Computed values

Task: estimate the r2SCAN result for Ni₂BeSi (space group Fm3̄m, No. 225).
Answer: net magnetization 0.0 μ_B/atom

Task: estimate the r2SCAN result for La₂Rh₃ (space group Cmce, No. 64).
Answer: net magnetization 0.0 μ_B/atom